DFT results

r2SCAN predicts that BaTeO3 (Pna21) has a formation energy of -2.06 eV/atom.
r2SCAN+rVV10 gives Bi2Ga3Te6 (P-3m1) a formation energy of -0.32 eV/atom.
Experiment gives NaNbO3 (Pbcm) a formation enthalpy of -1315.9 kJ/mol (298 K). r2SCAN gives rhombohedral NaNbO$_{3}$ (sodium metaniobate) (R3m, rhombohedral) a formation energy of -2.72 eV/atom.
r2SCAN predicts that tetragonal Co$_{2}$Si$_{2}$Zr (I4/mmm, tetragonal) has a formation energy of -0.74 eV/atom.
r2SCAN predicts that rhombohedral Na$_{3}$S$_{3}$SbSe (R3m, rhombohedral) has a formation energy of -0.92 eV/atom.
PBE predicts that cubic AlCoSi (F$\bar{4}$3m, cubic) has a formation energy of -0.41 eV/atom.
PBEsol gives TaH2 (P63mc) a formation energy of -0.23 eV/atom.
r2SCAN gives LiPbAlS4 (I-4) a formation energy of -0.85 eV/atom.
r2SCAN gives cubic BiNa$_{3}$O$_{3}$ (I$\bar{4}$3m, cubic) a formation energy of -1.56 eV/atom.
r2SCAN predicts that LiPd2PtH2 (Pmm2) has a formation energy of -0.27 eV/atom.
PBEsol gives cubic CHgTi$_{3}$ (Pm$\bar{3}$m, cubic) a formation energy of -0.59 eV/atom.
r2SCAN+rVV10 predicts that K2RhP2 (Cmcm) (no spin) has a formation energy of -0.36 eV/atom.